Compound & System & Theory & Remark & log₁₀ of the first-order rate constant for reaction from the adsorbed state, in s⁻¹, at 100 °C & log₁₀ of the first-order rate constant for reaction from the adsorbed state, in s⁻¹, at 200 °C & log₁₀ of the first-order rate constant for reaction from the adsorbed state, in s⁻¹, at 300 °C & log₁₀ of the first-order rate constant for reaction from the adsorbed state, in s⁻¹, at 400 °C \\
\hline
α-cristobalite SiO$_2$(101) with 4.9 single Si-OH groups per nm² & reaction O-WCl4* + ZnEt2 → O-WEtCl3* + ZnEtCl (ligand swap with a co-reactant; following O-H* + WCl5 → O-WCl4* + HCl; the grafted W is bonded to one O and one OH of the surface), cell cross-section 1.63 nm² parallel to the surface & transition-state theory on rev-vdW-DF2//r2SCAN+rVV10 & not checked against measurements & 10.2 & 10.8 & 11.2 & 11.5 \\